DFT results

r2SCAN meta-GGA run on GaSiP in R3m finished: G-modulus = 61 GPa, modulus of elasticity in tension = 149 GPa
r2SCAN+rVV10 run on OsSbTe in #14 finished: G-modulus = 89 GPa, modulus of elasticity in tension = 218 GPa
r2SCAN+rVV10 run on KBaZn4As4 in #123 finished: G-modulus = 17 GPa, modulus of elasticity in tension = 45 GPa
r2SCAN meta-GGA run on Ca3Pd in Pnma finished: G-modulus = 14 GPa, modulus of elasticity in tension = 36 GPa
r2SCAN meta-GGA run on Ti3Mn in #225 finished: G-modulus = 52 GPa, modulus of elasticity in tension = 131 GPa
r2SCAN meta-GGA run on Cu2HfSe3 in #12 finished: G-modulus = 26 GPa, modulus of elasticity in tension = 68 GPa
r2SCAN meta-GGA run on Ni2Ge in #194 finished: G-modulus = 51 GPa, modulus of elasticity in tension = 142 GPa
r2SCAN+rVV10 run on BiZrO4 in #2 finished: G-modulus = 62 GPa, modulus of elasticity in tension = 164 GPa
GGA-PBEsol run on Sc3Ge4 in Cmcm finished: G-modulus = 58 GPa, modulus of elasticity in tension = 144 GPa
r2SCAN meta-GGA run on GdPd2O4 in #88 finished: G-modulus = 61 GPa, modulus of elasticity in tension = 163 GPa
r2SCAN meta-GGA run on Sr2Zn2As3 in #12 finished: G-modulus = 37 GPa, modulus of elasticity in tension = 90 GPa
r2SCAN meta-GGA run on PbCu2SiS4 in P3221 finished: G-modulus = 27 GPa, modulus of elasticity in tension = 70 GPa